r2SCAN+rVV10 gives TiNiSb(100) surface in F-43m a surface energy of 1.61 J/m².